Simulation summary

YTc₂Si (space group Cmcm, No. 63), spin-orbit: if heavy by r2SCAN meta-GGA → logarithmic mean energy of the phonons that couple in r2SCAN, with any correction for spin-orbit coupling 20.2 meV, London penetration depth without defects in r2SCAN, with any correction for spin-orbit coupling 76 nm, coherence length without defects in r2SCAN, with any correction for spin-orbit coupling 1005 nm, product of λ and the phonons' mean square energy in r2SCAN, with any correction for spin-orbit coupling 223 meV², thermodynamic critical field at 0 K 3 mT
YMg₄Zr₄ (space group I4/mmm, No. 139), spin-orbit: if heavy by r2SCAN meta-GGA → logarithmic mean energy of the phonons that couple in r2SCAN, with any correction for spin-orbit coupling 11.2 meV, London penetration depth without defects in r2SCAN, with any correction for spin-orbit coupling 73 nm, coherence length without defects in r2SCAN, with any correction for spin-orbit coupling 91 nm, spread of the superconducting gap over the Fermi surface in r2SCAN, with any correction for spin-orbit coupling 87 %, product of λ and the phonons' mean square energy in r2SCAN, with any correction for spin-orbit coupling 164 meV²
RuGe (space group Pnma, No. 62), spin-orbit: if heavy by r2SCAN meta-GGA → logarithmic mean energy of the phonons that couple in r2SCAN, with any correction for spin-orbit coupling 18.3 meV, London penetration depth without defects in r2SCAN, with any correction for spin-orbit coupling 70 nm, coherence length without defects in r2SCAN, with any correction for spin-orbit coupling 865 nm, product of λ and the phonons' mean square energy in r2SCAN, with any correction for spin-orbit coupling 173 meV²
TiAl₇ (space group P4/mmm, No. 123), spin-orbit: if heavy by r2SCAN meta-GGA → logarithmic mean energy of the phonons that couple in r2SCAN, with any correction for spin-orbit coupling 23.8 meV, London penetration depth without defects in r2SCAN, with any correction for spin-orbit coupling 42 nm, coherence length without defects in r2SCAN, with any correction for spin-orbit coupling 127 nm, spread of the superconducting gap over the Fermi surface in r2SCAN, with any correction for spin-orbit coupling 56 %, product of λ and the phonons' mean square energy in r2SCAN, with any correction for spin-orbit coupling 469 meV²
Nb4Mo2C5 (space group C2/m), spin-orbit: if heavy by r2SCAN meta-GGA → logarithmic mean energy of the phonons that couple in r2SCAN, with any correction for spin-orbit coupling 23.8 meV, London penetration depth without defects in r2SCAN, with any correction for spin-orbit coupling 72 nm, coherence length without defects in r2SCAN, with any correction for spin-orbit coupling 22 nm, spread of the superconducting gap over the Fermi surface in r2SCAN, with any correction for spin-orbit coupling 34 %, product of λ and the phonons' mean square energy in r2SCAN, with any correction for spin-orbit coupling 1197 meV²
ZrNb₁₂N (space group I4/mmm, No. 139), spin-orbit: if heavy by r2SCAN meta-GGA → logarithmic mean energy of the phonons that couple in r2SCAN, with any correction for spin-orbit coupling 12.8 meV, London penetration depth without defects in r2SCAN, with any correction for spin-orbit coupling 50 nm, coherence length without defects in r2SCAN, with any correction for spin-orbit coupling 18 nm, spread of the superconducting gap over the Fermi surface in r2SCAN, with any correction for spin-orbit coupling 33 %, product of λ and the phonons' mean square energy in r2SCAN, with any correction for spin-orbit coupling 360 meV², thermodynamic critical field at 0 K 268 mT
TiAl₉ (space group Cmmm, No. 65), spin-orbit: if heavy by r2SCAN meta-GGA → logarithmic mean energy of the phonons that couple in r2SCAN, with any correction for spin-orbit coupling 27.1 meV, London penetration depth without defects in r2SCAN, with any correction for spin-orbit coupling 38 nm, coherence length without defects in r2SCAN, with any correction for spin-orbit coupling 7284 nm, product of λ and the phonons' mean square energy in r2SCAN, with any correction for spin-orbit coupling 322 meV²
ZrNbC₂ (space group P-3m1, No. 164), spin-orbit: if heavy by r2SCAN meta-GGA → logarithmic mean energy of the phonons that couple in r2SCAN, with any correction for spin-orbit coupling 23.4 meV, London penetration depth without defects in r2SCAN, with any correction for spin-orbit coupling 65 nm, coherence length without defects in r2SCAN, with any correction for spin-orbit coupling 47 nm, spread of the superconducting gap over the Fermi surface in r2SCAN, with any correction for spin-orbit coupling 68 %, product of λ and the phonons' mean square energy in r2SCAN, with any correction for spin-orbit coupling 1059 meV²
BaZn₅ (space group P6/mmm, No. 191), spin-orbit: if heavy by r2SCAN meta-GGA → logarithmic mean energy of the phonons that couple in r2SCAN, with any correction for spin-orbit coupling 9.9 meV, London penetration depth without defects in r2SCAN, with any correction for spin-orbit coupling 47 nm, coherence length without defects in r2SCAN, with any correction for spin-orbit coupling 203 nm, spread of the superconducting gap over the Fermi surface in r2SCAN, with any correction for spin-orbit coupling 30 %, product of λ and the phonons' mean square energy in r2SCAN, with any correction for spin-orbit coupling 93 meV², depairing current density without defects 22 MA/cm²
TiNb2 (space group P21/m), spin-orbit: if heavy by r2SCAN meta-GGA → logarithmic mean energy of the phonons that couple in r2SCAN, with any correction for spin-orbit coupling 13.9 meV, London penetration depth without defects in r2SCAN, with any correction for spin-orbit coupling 61 nm, coherence length without defects in r2SCAN, with any correction for spin-orbit coupling 14 nm, spread of the superconducting gap over the Fermi surface in r2SCAN, with any correction for spin-orbit coupling 21 %, product of λ and the phonons' mean square energy in r2SCAN, with any correction for spin-orbit coupling 332 meV²
ScNb₅C₆ (space group P-3m1, No. 164), spin-orbit: if heavy by r2SCAN meta-GGA → logarithmic mean energy of the phonons that couple in r2SCAN, with any correction for spin-orbit coupling 26.0 meV, London penetration depth without defects 52 nm, coherence length without defects in r2SCAN, with any correction for spin-orbit coupling 37 nm, spread of the superconducting gap over the Fermi surface in r2SCAN, with any correction for spin-orbit coupling 34 %, product of λ and the phonons' mean square energy in r2SCAN, with any correction for spin-orbit coupling 1257 meV²
ordered Rb₁.₅K₀.₅BaCu (space group P3m1, No. 156), spin-orbit: if heavy by r2SCAN meta-GGA → logarithmic mean energy of the phonons that couple in r2SCAN, with any correction for spin-orbit coupling 6.4 meV, product of λ and the phonons' mean square energy 14 meV²
Tc₇Ni (space group P-6m2, No. 187), spin-orbit: if heavy by r2SCAN meta-GGA → logarithmic mean energy of the phonons that couple in r2SCAN, with any correction for spin-orbit coupling 18.6 meV, London penetration depth without defects in r2SCAN, with any correction for spin-orbit coupling 51 nm, coherence length without defects in r2SCAN, with any correction for spin-orbit coupling 20 nm, spread of the superconducting gap over the Fermi surface in r2SCAN, with any correction for spin-orbit coupling 31 %, product of λ and the phonons' mean square energy in r2SCAN, with any correction for spin-orbit coupling 402 meV²
LiNbB4 (space group P6/mmm), spin-orbit: if heavy by r2SCAN meta-GGA → logarithmic mean energy of the phonons that couple in r2SCAN, with any correction for spin-orbit coupling 48.0 meV, product of λ and the phonons' mean square energy in r2SCAN, with any correction for spin-orbit coupling 582 meV²
LaRuRh₂Si₂ (space group Imma, No. 74), spin-orbit: if heavy by r2SCAN meta-GGA → logarithmic mean energy of the phonons that couple in r2SCAN, with any correction for spin-orbit coupling 14.1 meV, London penetration depth without defects in r2SCAN, with any correction for spin-orbit coupling 74 nm, coherence length without defects in r2SCAN, with any correction for spin-orbit coupling 1056 nm, product of λ and the phonons' mean square energy in r2SCAN, with any correction for spin-orbit coupling 199 meV²
ScCuGe (space group P-62m, No. 189), spin-orbit: if heavy by r2SCAN meta-GGA → logarithmic mean energy of the phonons that couple in r2SCAN, with any correction for spin-orbit coupling 19.7 meV, product of λ and the phonons' mean square energy 61 meV²